[r2SCAN] PbS2, (010) film, about 10 Å thick, with Ge for the outermost Pb: ionization energy = 4.69 eV
[HSE06] ScPt12Sn3 (space group P4/mmm), neutral Sn vacancy (site 2 of 2), 32-atom cell: density of states within about 0.4 eV of the Fermi level = 0.477 states/eV per atom
[PBEsol] Pt2Te3 (space group C2/m), Ag substituting for Pt (next to 6 Te), 1 in 12: density of states within about 0.4 eV of the Fermi level = 0.396 states/eV per atom
[LDA] Rb3Mn2Br7 (space group I4/mmm) (remark: not the ground state): largest spin moment on one atom = 4.534 μB
[r2SCAN] Al2GaIn3Mn6 (space group Cm, no. 8): volume = 16.3 Å³/atom
[r2SCAN] Cr5Sc (space group C2/m, no. 12): density of states within about 0.4 eV of the Fermi level = 0.911 states/eV per atom
[LDA] In4Ni2Mg(10-11) surface (space group R-3m, no. 166), 11.1 Å slab: work function = 4.15 eV
[r2SCAN] Ti5GeSi2 (space group Ama2, no. 40): lattice constant a = 5.143 Å, lattice constant b = 7.483 Å, lattice constant c = 12.94 Å
[HSE12s] ZnRhSr2 (space group R3m, no. 160): density of states within about 0.2 eV of the Fermi level = 0.649 states/eV per atom, mean Fermi velocity = 4.983 10⁵ m/s
[r2SCAN] LaZr2NbO8 (space group I-4), neutral La interstitial, 24-atom cell, from the pure elements (remark: doubtful): formation energy = 3.66 eV
[HSEsol] γ′-AlPt3, Pb at the Al position (Pb_Al), 1 out of 8: density of states within about 0.4 eV of the Fermi level = 0.456 states/eV per atom
[r²SCAN+SOC] Nb3S4 (space group P63/m), Mo substituting for Nb, 1 in 12 (remark: doubtful: it includes the strain energy of another functional's geometry): substitution energy = 0.95 eV
[PBEsol] Zr5Se4 (space group I4/m), (110) surface, 14.6 Å film: density of states within about 0.2 eV of the Fermi level = 0.538 states/eV per atom
[r2SCAN] Ni3PdCo(11-20) surface (space group R3m, no. 160), 6.3 Å slab: mean distance to the nearest neighbour = 2.392 Å, distance between the film's outermost nuclei = 5.560 Å, shortest distance between two atoms = 2.295 Å
[PBEsol] Ni5Pd2Pt2 (space group C2/m, no. 12): lowest optical phonon at the zone centre (negative if imaginary) = 104.5 cm⁻¹
[r2SCAN] Zn5Au7La (space group C2, no. 5), Pt at the Au position (Pt_Au) (next to 9 Au, 1 La and 4 Zn), 1 out of 14: lattice constant a = 10.49 Å, lattice constant b = 9.161 Å, lattice constant c = 5.292 Å, mean distance from the doped site to its 14 nearest neighbours = 3.035 Å, change in volume per atom = -0.577 %
[DD-r²SCANH] AuLaS2 (space group Pc, no. 7), As at the S position (As_S) (next to 2 Au), 1 out of 16 (remark: doubtful: the result may have an error that comes from the set-up or the analysis): largest spin moment on one atom = 0.354 μB
[PBEsol] Zn2CuPd6 (space group Fmmm, no. 69), neutral Zn vacancy (V_Zn), 27-atom supercell: density of states within about 0.4 eV of the Fermi level = 0.801 states/eV per atom
[r²SCAN+D3(BJ)] SnCdSeTe (space group R3m, no. 160): volume = 33.4 Å³/atom
[HSEsol] Mo5W4Nb(101) surface (space group P4/mmm, no. 123), 9.3 Å slab: theoretical band gap = 0.00 eV
[SevenNet-l3i5 (machine-learned potential)] tI32-BaGe3, neutral N interstitial (N_i), relative to the pure elements, supercell of 32 atoms: formation energy = 0.10 eV
[PBEsol] Y3O (space group P6322, no. 182), neutral Y vacancy (V_Y), 24-atom supercell: density of states within about 0.4 eV of the Fermi level = 1.134 states/eV per atom
[HSE06] Ga3NP2 (space group I-4m2, no. 119), neutral Ga interstitial (Ga_i), 30-atom supercell (remark: doubtful): theoretical widest gap near the Fermi level = 0.529 eV
[PET-OMat-S (machine-learned potential)] WTi2B2 (space group P4/mbm, no. 127): bulk modulus = 231 GPa
[r2SCAN] B4P3Sb (space group Amm2), neutral Sb interstitial, 64-atom cell, from the pure elements (remark: doubtful: a label or description may not fit the structure that was computed): formation energy = 7.14 eV
[PBEsol] Pb2SnSeTe2 (space group P3m1), (11-20) surface, 4.4 Å film: theoretical band gap = 1.06 eV
[SCAN+rVV10] ordered Sc0.2In0.8N (space group I4/m, no. 87): mean electron effective mass = 0.14 m_e
[HSE06] AgLa2P2O(110) surface (space group C2/m, no. 12), 4.0 Å slab: mean distance to the nearest neighbour = 2.341 Å, distance between the film's outermost nuclei = 2.692 Å, shortest distance between two atoms = 2.212 Å
[BEEF-vdW] Ta2Ba3LiO9 (space group P-3m1, no. 164), Ru at the Ta position (Ru_Ta), 1 out of 6 (remark: doubtful: it includes the strain energy of another functional's geometry): substitution energy = 5.68 eV
[HSE06] Cd3STe2 (space group P3m1, no. 156): theoretical band gap = 0.99 eV
[r2SCAN] AlIn4ScN6 (space group P3m1, no. 156), Ga at the In position (Ga_In) (site 3 of 4), 1 out of 16: theoretical widest gap near the Fermi level = 1.013 eV, theoretical gap between filled and empty levels = 1.013 eV
[vdW-DF3-opt1] Hf5C3Sn2 (space group C2/m, no. 12), neutral Hf vacancy (V_Hf) (site 3 of 3), relative to the pure elements, supercell of 30 atoms (remark: doubtful: it includes the strain energy of another functional's geometry): formation energy = 4.78 eV